We ran PBE0-D3(BJ)/SMD//B3LYP-D4 with no outer waters on [Ba(H2O)9]²⁺ + H2PO4⁻ = [Ba(H2PO4)(H2O)8]⁺ + H2O (aqueous) (ligand, in any protonation state: phosphate) (remark: the same calculation in ωB97M-V/SMD missed its lab check; the method's mean absolute error on like measurements is 8.8 log units) and found that its log10 of the binding constant at 25 °C is 1.4.
We ran r2SCAN on an O atom (bonded to 4 In; 3.35 Å from the defect) at an O vacancy (charge +2; the missing O was bonded to 4 In and 1 Ga; nearest metals Ga at 2.2 Å, In at 2.2 Å, In at 2.4 Å, In at 2.5 Å and In at 2.6 Å) in non-crystalline In-Ga oxide of metal composition In:Ga = 3:1 (remark: not checked against measurements; a learned potential made the glass; includes a lasting rearrangement of the glass; without the cell's charged background, about 0.2 eV higher per unit of positive charge; with the core hole its sign may differ) and found that its initial-state O 1s binding-energy shift (relative to its element's mean in the defect-free film) is 0.34 eV and its initial-state O 1s binding-energy shift (relative to the same atom without the defect) is 0.23 eV.
When the gas-phase abstraction Ir(MeCp)(cod) + CH3 → Ir(cyclo[C(CH2)CHCHCHCH])(cod) + CH4 (cod: 1,5-cyclooctadiene) is calculated with ωB97X-D3(BJ), the C-H distance (reacting bond in the first reactant) is 1.10 Å, the C-H Mayer bond order (reacting bond in the first reactant) is 0.96, the Hirshfeld charge on the Ir in the first reactant is 0.19 e and the Hirshfeld charge on the C at the reaction site in the first reactant is -0.11 e.
When the reaction SiClF3* → SiClF2* + F* on Si-terminated PtSi(011) (axes b < a < c) is calculated with optB88-vdW//rev-vdW-DF2 (remark: not checked against measurements), the reaction energy (each species adsorbed separately) is -1.10 eV.
When the reaction CO* → C* + O* on Si-terminated IrSi(011) (axes b < a < c) is calculated with harmonic transition-state theory on optB88-vdW//rev-vdW-DF2 (remark: the same calculation in rev-vdW-DF2 missed its lab check on barriers), the log10 of the forward rate constant in s⁻¹ (200 °C) is -11.9, the log10 of the forward rate constant in s⁻¹ (300 °C) is -7.6, the log10 of the forward rate constant in s⁻¹ (400 °C) is -4.6, the log10 of the backward rate constant in s⁻¹ (300 °C, per site at unit coverages) is 8.9 and the log10 of the reaction probability per collision from the gas (300 °C) is -11.7.
When P-4m2 Si3Ge with 1.9×10²⁰ As atoms/cm³ occupying 1.56% of the Ge positions (chemically ordered alloy, periodic neutral impurities, r2SCAN lattice of the undoped host, spin-orbit coupling neglected) is calculated with LAK on r2SCAN geometries (remark: not checked against measurements), the dopant scattering potential for electrons (rms matrix element times cell volume, between states 0.40 Å⁻¹ apart and 0.20 eV from the band edge) is 65 eV Å³.
When interstitial O in amorphous Ga2O3 (at a site where it rests at charge 0 as a peroxide ion, with O bonded to Ga at 1.95 Å, Ga at 2.10 Å, and O bonded to Ga at 1.93 Å, Ga at 2.01 Å) is calculated with DD-PBE0 (remark: a learned potential made the glass; not checked against measurements, and a related check on crystals missed; a single hole may be bound too weakly; one site in one model), the transition level below conduction band (0/-1) is 2.11 eV, the transition level below conduction band (-1/-2) is 2.17 eV, the transition level above valence band (0/-1) is 2.82 eV and the transition level above valence band (-1/-2) is 2.75 eV.
We ran rev-vdW-DF2//r2SCAN+rVV10 on the reaction [CO2]H* + RuO4 → [CO2]ORuO2(OH)* at a full inhibitor layer of HCOOH (bound by HCOOH + OH* → CHO2* + H2O; 1.4 per nm²) on methylated a-SiO2 slab modeling SiOCH, bearing 2.8 Si-CH3 groups and 1.4 OH groups per nm² (slab cell with a surface area of 1.45 nm²) (remark: not checked against measurements; one patch of a glass that a learned potential made; the slab may have a lower form) and found that its transition-state energy (relative to the separated reactants) is 0.37 eV, its activation barrier (from the adsorbed state) is 0.76 eV and its reaction energy (from the separated reactants to the adsorbed products) is -1.52 eV.
When an O atom (bonded to 1 In and 3 Zn at 1.89 to 2.40 Å) in amorphous InGaZnO4 of low density (5.24 g/cm³) (defect-free, quenched sample 3) is calculated with r2SCAN (remark: such values missed their lab check; a learned potential made the glass), the quadrupole coupling C_Q of ¹⁷O is 2.80 MHz and the field-gradient asymmetry η is 0.19.
When a surface Mo atom (bonded to 10 Mo, and to W of the adsorbate; level with the adsorbate-free surface's top heavy atom) beside the adsorbed product of the step WF5* → WF4* + F* (earlier: WF6 dissociates at its bond to F) on bare Mo(110) (coverage 0.89 per nm²) is calculated with RPBE ΔSCF on r2SCAN+rVV10 geometries (remark: its lab check passed, but had no case like this; the product may have lower forms), the core-level Mo 3d5/2 binding energy (from the Fermi level, calibrated to one measured line) is 227.58 eV and the core-level Mo 3d5/2 binding-energy shift (relative to the substrate's own line) is -0.32 eV.
When the gas-phase dissociation P(OEt)2⁺ → P(OEt)⁺ + OEt is calculated with ωB97M-V//ωB97X-D3(BJ) (remark: not checked against measurements; a structure keeps a stray imaginary mode), the dissociation energy at 0 K is 5.06 eV.
We ran transition-state theory on HSE06-D3(BJ)//r2SCAN+rVV10 on the reaction Si2H6(g) → Si2H5* + H* (dissociative adsorption; Si2H5 goes to the Ge atom and H to the Si atom) at the two atoms of one dimer (bare Si and bare Ge) on otherwise H-covered Si(001)-2×1 (2.36 nm² cell) (remark: r2SCAN+rVV10 missed its lab check on barriers) and found that its log10 of the rate of crossing the barrier in s⁻¹ (from the gas at 1 Torr, per free site, 400 °C) is 4.1, its log10 of the rate of crossing the barrier in s⁻¹ (from the gas at 1 Torr, per free site, 600 °C) is 3.6, its log10 of the rate of crossing the barrier in s⁻¹ (from the gas at 1 Torr, per free site, 800 °C) is 3.3, its log10 of the rate of crossing the barrier in s⁻¹ (from the gas at 1 Torr, per free site, 1000 °C) is 3.2, its log10 of the rate constant of crossing the barrier in s⁻¹ (from the adsorbed state, 400 °C) is 10.4 and its log10 of the rate constant of crossing the barrier in s⁻¹ (from the adsorbed state, 600 °C) is 10.8.
We ran r2SCAN+rVV10 on the reaction Hf(OCH3)4* → Hf vacancy + Hf(OCH3)4(g) at a top Hf atom (originally bonded to 4 O and 3 Cl) on chlorine-terminated m-HfO2(-111) with a Cl surface density of 9.2 nm⁻² (A = 1.31 nm² per surface cell) (remark: not checked against measurements; a state may be metastable; includes the strain of a crowded layer; may include a rearrangement of the surface) and found that its desorption energy of the etch product is 3.84 eV.
We ran r2SCAN on substitutional O (O_Pd) in the off-centre configuration in Pd-Al compound Pd2Al3 (P-3m1) and found that its relaxation volume (180-site supercell) is -1.1 Å³, its distance from the defect atom to the nearest Al atom is 1.78 Å, its displacement of the O defect atom from the center of its site is 1.25 Å and its Bader charge of the O defect atom is -1.83 e.
We ran r2SCAN on a Si dangling bond backed by two Si and one Ge near the SiO2/Si0.5Ge0.5(001) interface, with the Si0.5Ge0.5 strained to Si (0.8 Å into the Si0.5Ge0.5 from interface 2, total charge 0, reaction: Si• + HF → Si-F + H) (remark: one path at one site in one model; the released atom ends up bonded, not free; only H's modes are counted; not checked against measurements) and found that its zero-point correction to the forward barrier (with hydrogen) is -0.175 eV, its zero-point correction to the forward barrier (with deuterium) is -0.124 eV, its zero-point correction to the reverse barrier (with hydrogen) is -0.094 eV, its zero-point correction to the reverse barrier (with deuterium) is -0.067 eV, its zero-point correction to the reaction energy (with hydrogen) is -0.081 eV and its zero-point correction to the reaction energy (with deuterium) is -0.057 eV.
We ran HSE06 on boron incorporated on the magnesium sublattice in rocksalt magnesium oxide (lowest-energy structure taken separately for each charge) (remark: the supercell may bias an open shell's anisotropy; not checked against measurements) and found that its lowest principal value of the elastic dipole (positive if it expands the crystal) (charge 0) is -0.3 eV, its middle principal value of the elastic dipole (positive if it expands the crystal) (charge 0) is -0.3 eV and its highest principal value of the elastic dipole (positive if it expands the crystal) (charge 0) is 8.7 eV.
We ran LDA on AlN (wurtzite), Zn content 16.7% and Ti content 16.7% of cation sites ((0001) film, equibiaxial strain 0%, one SQS realization, cell contents Al32Zn8Ti8N48) (remark: the same calculation in r2SCAN+rVV10 missed its lab check) and found that its electromechanical coupling kt² is 9.1 %.
When the aqueous conversion of [TaO(C2HO4)(C2O4)(H2O)2] (pentagonal bipyramidal, singlet, ligand bound by 4 carboxyl O, protonated at carboxyl O) to [Ta(C2O4)2(OH)(H2O)2] (pentagonal bipyramidal, singlet, ligand bound by 4 carboxyl O) (balanced by liquid water; ligand, in any protonation state: oxalate) is calculated with ωB97M-V/SMD//B3LYP-D4 with no outer waters (remark: not checked against measurements), the standard Gibbs energy change at 25 °C is -5.8 kJ/mol.
When an interstitial O2 molecule in amorphous Ga-Zn oxide (Ga:Zn = 2:1) (at a site beside a void where it rests at charge 0 as a triplet O2 molecule, with O bonded to Zn at 2.34 Å, Zn at 2.48 Å, and O bonded to Zn at 2.37 Å, Fermi level at the conduction band minimum, against O2 gas) is calculated with DD-PBE0 (remark: a learned potential made the glass; not checked against measurements, and a related check on crystals missed; without dispersion; one site in one model; includes a lasting rearrangement of the glass), the formation energy (charge 0) is 1.18 eV, the formation energy (charge -1) is -1.02 eV and the formation energy (charge -2) is -2.32 eV.
We ran r2SCAN+rVV10 on Hf0.5Zr0.5O2 with the monoclinic P21/c structure, Al acceptors on 12.5% of the cation sublattice, O-site vacancies (3.12%) providing charge compensation (polar-phase (001) in-plane lattice, ε∥ = +2%, this phase in its lowest-energy epitaxial orientation, single quasirandom Hf14Zr14Al4O62 supercell) and found that its density is 7.441 g/cm³ and its effective polar phonon frequency is 346 cm-1.
When an ordered monolayer of the carboxylic acid C3H6O2 (R-COOH → RCOO* + ½ H2, R = ethyl) on bare Ru(0001) surface (molecular coverage 3.97 nm⁻², 1 per periodic cell) is calculated with BEEF-vdW on rev-vdW-DF2 geometries (remark: this kind of calculation missed its lab check; such changes were mostly too negative), the change in work function on coating is -1.47 eV.
We ran HSE06 on antimony incorporated on the nitrogen sublattice in beta-silicon nitride (charge -3, spin 1/2, on the N site with 3 Si at a mean 1.74 Å, about C1 symmetry, nucleus: Si with 4 N at 1.71 to 1.82 Å, 2.69 Å from the atom with the most spin) (remark: this charge is never the stable one) and found that its net spin on the atom (in its Voronoi cell) is 0.051 electrons, its net s spin on the atom (in its PAW sphere) is 0.001 electrons, its net p spin on the atom (in its PAW sphere) is 0.009 electrons and its net d spin on the atom (in its PAW sphere) is 0.008 electrons.
We ran PBEsol ΔSCF on r2SCAN+rVV10 geometries on an N atom (bonded to 2 Ni and 3 Al of the surface) of adsorbed atomic N on bare NiAl(110) (coverage 1.08 per nm²) (remark: not checked against measurements; a bond of the surface opens) and found that its core-level N 1s binding-energy shift (relative to N bonded to 3 H in gaseous NH3, after adding the adsorbate-free surface's work function) is -3.74 eV.
We ran DD-r2SCAN on molybdenum at an interstitial site in diamond cubic silicon (total spin moment of 1 μB in the +1 charge state and 0 μB in the 0 charge state) (remark: such values missed their lab check) and found that its vertical emission energy if radiative (electron capture at charge +1) is 0.79 eV, its vertical photoionization energy (electron release from charge 0) is 0.95 eV, its vertical emission energy if radiative (hole capture at charge 0) is 0.20 eV and its vertical photoionization energy (hole release from charge +1) is 0.36 eV.